Task: estimate the DD-r2SCAN + one-dimensional multiphonon theory with HSE06 coupling result for Ge on a lattice site next to Mg on a lattice site (GeC–MgC) in diamond (carbon) (total spin moment of 1 μB in the +1 charge state and 0 μB in the 0 charge state) (remark: it has rearranged away from the named sites; from an extrapolated curve; other routes probably dominate; depends on where the coupling is taken; such values missed their lab check badly, and real capture can be far faster).
Answer: hole capture cross-section σ_p at 300 K via direct multiphonon emission, defect charge q = 0 before capture 2.6e-17 cm²

Task: estimate the r2SCAN result for an O atom (bonded to 2 In, 1 Ga and 1 Zn; 3.32 Å from the defect) at interstitial H (charge +1; as a hydroxyl; nearest metals Zn at 2.4 Å, Zn at 2.4 Å, In at 2.5 Å, In at 2.6 Å and Ga at 2.7 Å) in amorphous In-Ga-Zn oxide (In:Ga:Zn = 2:1:2) (remark: such values missed their lab check; a learned potential made the glass).
Answer: C_Q (e²qQ/h) of ¹⁷O 3.85 MHz and EFG asymmetry parameter η 0.69

Q: What does binary-encounter-Bethe (BEB) theory on G0W0 levels//ωB97X-D3(BJ) give for gaseous SnMe (name: methyltin) (remark: not checked against measurements)?
A: The peak position of the electron-impact ionization cross section is 52 eV.

Task: estimate the r2SCAN+rVV10 result for one cadmium atom on an unsupported 1T-phase HfS2 monolayer with one sulfur vacancy on the upper side (remark: not checked against measurements).
Answer: ΔE‡ for downward passage through the sheet, relative to the landing site on the upper face 3.59 eV and through-layer migration barrier for an atom landing on the lower face, relative to its landing site 2.56 eV